Computed values

Calculations on PbGe₃STeSe₂ in Pm with PET-OMat-S (machine-learned potential) (remark: doubtful: it includes the strain energy of another functional's geometry) yield a mixing energy relative to PbGe₃SSe₃ and PbGe₃STe₃ in the Pm structure of -3.199 meV atom⁻¹.